Task: estimate the rev-vdW-DF2 result for a single B dopant replacing a host atom 4.0 Å under the Rh(110) surface (structural relaxation displaces boron from the site).
Answer: h_B above the clean-surface top atomic plane -4.67 Å, deviation of the boron atom from the regular lattice position 1.02 Å, B–Rh NN distance 2.08 Å, Bader charge on B 0.29 e and max. host atom displacement 0.07 Å

Task: estimate the rev-vdW-DF2 result for one B atom filling a single Mo vacancy 5.0 Å beneath the Si-terminated (112) facet of tetragonal-phase MoSi₂ (structural relaxation displaces boron from the site) (remark: metastable, as the impurity lies lower away from the site).
Answer: h_B above the clean-surface top atomic plane -5.23 Å, deviation of the boron atom from the regular lattice position 1.33 Å, B–Si NN distance 1.99 Å, B–Mo NN distance 2.26 Å, Bader charge on B -1.36 e and max. host atom displacement 0.28 Å

Task: estimate the rev-vdW-DF2 result for a single B-for-Al substitution in the surface plane of NiAl(110) with mixed Al/Ni termination.
Answer: h_B above the clean-surface top atomic plane -0.49 Å, deviation of the boron atom from the regular lattice position 0.49 Å, B–Ni NN distance 2.13 Å, Bader charge on B -0.26 e and max. host atom displacement 0.34 Å

Q: What does rev-vdW-DF2 give for ferromagnetic Ni(100) with one Ni atom at a depth of 3.4 Å replaced by B?
A: The h_B above the clean-surface top atomic plane is -3.54 Å, the deviation of the boron atom from the regular lattice position is 0.43 Å, the B–Ni NN distance is 2.12 Å, the Bader charge on B is -0.10 e, the change in the slab's magnetic moment is -2.2 μB and the max. host atom displacement is 0.12 Å.

Task: estimate the rev-vdW-DF2 result for B_Ni in NiSi₂(111) (Si-terminated, site depth 0.7 Å).
Answer: h_B above the clean-surface top atomic plane -0.94 Å, deviation of the boron atom from the regular lattice position 0.22 Å, B–Si NN distance 2.11 Å, Bader charge on B -1.14 e and max. host atom displacement 0.08 Å

Task: estimate the rev-vdW-DF2 result for B_Si in ZrSi₂(021) (Si termination, depth 0.4 Å) (axes c < a < b, B relaxes off the site).
Answer: h_B above the clean-surface top atomic plane -1.27 Å, deviation of the boron atom from the regular lattice position 0.89 Å, B–Si NN distance 2.11 Å, Bader charge on B -1.10 e and max. host atom displacement 0.13 Å

Q: What does rev-vdW-DF2 give for the B_Al defect 2.2 Å beneath the Al/Rh-terminated (110) surface of RhAl?
A: The h_B above the clean-surface top atomic plane is -1.70 Å, the deviation of the boron atom from the regular lattice position is 0.73 Å, the B–Rh NN distance is 2.08 Å, the B–Al NN distance is 2.45 Å, the Bader charge on B is 0.15 e and the max. host atom displacement is 0.15 Å.

Task: estimate the rev-vdW-DF2 result for the transition state for diffusion of B into the stepped Mo(321) surface (1.8 B/nm², most stable subsurface site at depth ≤ 2.15 Å ↔ most stable site at depth 2.15–4.3 Å).
Answer: h_B above the clean-surface top atomic plane -3.86 Å, B–Mo NN distance 2.04 Å and Bader charge on B -0.74 e

Q: What does rev-vdW-DF2 give for a single B-for-Si substitution in the surface plane of TiSi(210) with mixed Si/Ti termination (axes b < c < a)?
A: The h_B above the clean-surface top atomic plane is -0.39 Å, the deviation of the boron atom from the regular lattice position is 0.40 Å, the B–Si NN distance is 2.10 Å, the B–Ti NN distance is 2.28 Å, the Bader charge on B is -1.49 e and the max. host atom displacement is 0.23 Å.

Q: What does rev-vdW-DF2 give for B in place of one Nb atom 2.2 Å below the Nb(110) surface?
A: The h_B above the clean-surface top atomic plane is -2.73 Å, the deviation of the boron atom from the regular lattice position is 0.70 Å, the B–Nb NN distance is 2.27 Å, the Bader charge on B is -1.18 e and the max. host atom displacement is 1.19 Å.

Task: estimate the rev-vdW-DF2 result for B in place of one Si atom in the top plane of the Si-terminated MnP-type RhSi(011) surface (b < a < c setting).
Answer: h_B above the clean-surface top atomic plane -0.45 Å, deviation of the boron atom from the regular lattice position 0.46 Å, B–Rh NN distance 2.17 Å, B–Si NN distance 2.32 Å, Bader charge on B 0.01 e and max. host atom displacement 0.10 Å

Task: estimate the rev-vdW-DF2 result for B in place of one Si atom 0.3 Å below the Si-terminated C49-TiSi2(021) surface (axes a < c < b, B relaxes off the site) (remark: the real surface would probably be partly covered by its own adatoms).
Answer: h_B above the clean-surface top atomic plane -1.12 Å, deviation of the boron atom from the regular lattice position 0.89 Å, B–Si NN distance 2.08 Å, B–Ti NN distance 2.38 Å, Bader charge on B -1.15 e and max. host atom displacement 0.10 Å

Q: What does rev-vdW-DF2 give for B in place of one Cu atom 1.8 Å below the Cu(100) surface?
A: The h_B above the clean-surface top atomic plane is -1.80 Å, the deviation of the boron atom from the regular lattice position is 0.71 Å, the B–Cu NN distance is 2.12 Å, the Bader charge on B is -0.19 e and the max. host atom displacement is 0.58 Å.